- diamond cubic Si, substitutional In atom complexed with Fe at an interstitial site, N↑ − N↓ equivalent to 4 μB at q = +1 and 3 μB at q = 0: DD-r2SCAN (remark: such values missed their lab check) FWHM at 0 K of the luminescence from electron capture by a centre of charge +1 0.09 eV